First-principles data

crystal	symmetry	theory	result
β-CsBiS2	P21/c	r²SCAN+rVV10	closest Bi–S contact distance 2.54 Å; closest Cs–S contact distance 3.53 Å
monoclinic KCe3S6	P21/m, monoclinic	r²SCAN+rVV10	closest Ce–S contact distance 2.73 Å; closest K–S contact distance 3.30 Å
Zr2FeIr	P4/mmm	r2SCAN	closest Zr–Fe contact distance 2.82 Å; closest Zr–Ir contact distance 2.82 Å
Cs3LaNb2O8	P-3m1	r2SCAN	closest Nb–O contact distance 1.79 Å; closest La–O contact distance 2.43 Å; closest Cs–O contact distance 2.83 Å
tetragonal Ba3GeO5	I4/mcm, tetragonal	r2SCAN	closest Ge–O contact distance 1.76 Å; closest Ba–O contact distance 2.64 Å
PuAu2Zn3	P6/mmm	r2SCAN	closest Au–Zn contact distance 2.69 Å; closest Pu–Au contact distance 3.13 Å
tetragonal TiNb2Rh9	P4/mmm, tetragonal	r2SCAN	closest Nb–Rh contact distance 2.71 Å; first-neighbor distance r(Rh–Rh) 2.71 Å; closest Ti–Rh contact distance 2.71 Å
tetragonal Mn2FeNi	P4mm, tetragonal	r2SCAN	closest Fe–Ni contact distance 2.46 Å; closest Mn–Ni contact distance 2.55 Å; closest Mn–Fe contact distance 2.60 Å
monoclinic Gd3Pd7P4	C2/m, monoclinic	r2SCAN	closest Pd–P contact distance 2.44 Å; closest Gd–P contact distance 2.94 Å
triclinic Rb4CuPu3O12	P1, triclinic	r²SCAN+U	closest Cu–O contact distance 1.80 Å; closest Pu–O contact distance 1.81 Å; closest Rb–O contact distance 2.90 Å
KTl(CN)4	I41/a	r2SCAN	closest C–N contact distance 1.16 Å; closest Tl–C contact distance 2.20 Å; closest K–N contact distance 2.98 Å
Zr2Fe2Co15	R-3m	r2SCAN	first-neighbor distance r(Co–Co) 2.34 Å; first-neighbor distance r(Fe–Fe) 2.39 Å; closest Zr–Co contact distance 2.83 Å
cubic NiRuZnAl	F-43m, cubic	r2SCAN	closest Ni–Al contact distance 2.53 Å; closest Ni–Zn contact distance 2.53 Å; closest Ru–Zn contact distance 2.53 Å
monoclinic NiTi4Te8	C2/m, monoclinic	r²SCAN+rVV10	closest Ni–Te contact distance 2.67 Å; closest Ti–Te contact distance 2.73 Å
orthorhombic Cs2MnZrSe4	Fddd, orthorhombic	r²SCAN+rVV10	closest Zr–Se contact distance 2.53 Å; closest Mn–Se contact distance 2.54 Å; closest Cs–Se contact distance 3.80 Å
orthorhombic TiIrGe	Ima2, orthorhombic	r2SCAN	closest Ir–Ge contact distance 2.49 Å; closest Ti–Ge contact distance 2.58 Å